Simulation summary

formula & symmetry & case & theory & computed maximum gap around the Fermi energy [eV] & computed highest occupied to lowest unoccupied eigenvalue gap [eV] & observed \\
\hline
TiSiC$_{2}$ & Cm & - & HSEsol & 1.500 & 1.500 & - \\
HfTi$_{2}$GeO$_{8}$ & P2/m & - & DFT (PBEsol) & 1.633 & 1.633 & - \\
3C-SiC & F-43m & neutral C-on-Si antisite, 54-atom cell & HSE06@PBE & 2.247 & 2.247 & undoped SiC (β (cubic, diamond-type), F-43m): band gap = 2.2 eV \\
Cd$_{3}$Hg$_{3}$S$_{2}$Se$_{4}$ & P3m1 & - & hybrid DFT (HSE06) & 0.496 & 0.496 & - \\